Compound	Case	Method	Remark	Stable charge across the gap of ZnO [e]
interstitial H near the interface of amorphous Al2O3 on ZnO(11-20)	on the a-Al2O3 side, 1.8 Å from interface 1, bonds: 1 O at charge +1, 1 Al at charge -1	HISS	one site in one model; shallow levels aren't counted	1